Calculated properties

diindium tritelluride (In2Te3) [C2/m], treated as non-magnetic | r2SCAN+rVV10 | theoretical band gap 0.7 eV; vs observed: In2Te3 (F-43m): band gap = 1.2 eV